Simulation summary

formula & space group & case & method & remark & isotropic ²⁹Si hyperfine coupling a [MHz] & axial ²⁹Si hyperfine coupling b (A∥ = a + 2b) [MHz] \\
\hline
diamond cubic Si & Fd-3m & interstitial Ca, charge +1, spin 1/2, about C3v symmetry, nucleus: Si with 4 Si at 2.34 to 2.50 Å and 1 Ca at 2.83 Å, 2.83 Å from the atom with the most spin, mean of 3 alike & hybrid DFT (HSE06) & probably depends on the cell's size; the isotropic part lacks core polarization & -1.09 & -4.06 \\